Zn₃Au₄Sr₂Si in P4̄m2
functional: DFT (r2SCAN)
wavelength (dip in reflectance): 670 nm
reflectance (dip in reflectance): 66 %

Al₃PdSr in Pnma
functional: DFT (r2SCAN)
wavelength (dip in reflectance): 490 nm
reflectance (dip in reflectance): 52 %

In₃Cu₂PdSc₃ in P6̄2m
functional: DFT (r2SCAN)
wavelength (dip in reflectance): 400 nm
reflectance (dip in reflectance): 40 %

Al₂Zn₃ in R3̄m
functional: DFT (r2SCAN)
wavelength (dip in reflectance): 670 nm
reflectance (dip in reflectance): 83 %

Y4IrSeS2 in P2/m
functional: DFT (r2SCAN)
wavelength (dip in reflectance): 650 nm
reflectance (dip in reflectance): 19 %

Pd₂CaP₂ in I4/mmm
functional: DFT (r2SCAN)
wavelength (dip in reflectance): 700 nm
reflectance (dip in reflectance): 39 %

ZrYP₂ in R3̄m
functional: DFT (r2SCAN)
wavelength (dip in reflectance): 730 nm
reflectance (dip in reflectance): 29 %

Sn2SbO6 in P42/mnm
functional: DFT (r2SCAN)
wavelength (dip in reflectance): 460 nm
reflectance (dip in reflectance): 6 %